First-principles data

orthorhombic Pt6NiCoMn8 (space group Fmm2); r²SCAN; ΔHf -0.59 eV/atom
orthorhombic Ca5Ge2Te2 (space group Cmce); r²SCANh; ΔHf -1.31 eV/atom
trigonal MoPtMgO6 (space group P312); r²SCAN; ΔHf -1.73 eV/atom
triclinic Al2BeMgSi2N6 (space group P1); r²SCAN0; ΔHf -1.47 eV/atom
La3Lu2Al3O12 (space group Ia-3d); r²SCAN; ΔHf -3.64 eV/atom
trigonal BiSb2Te3 (space group P-3m1); r²SCAN+rVV10; ΔHf -0.16 eV/atom
rhombohedral Ca2Sr6As2Te5 (space group R-3m); r²SCAN+rVV10; ΔHf -1.82 eV/atom
monoclinic Au2Pt2Pd (space group C2/m); r²SCAN; ΔHf -0.02 eV/atom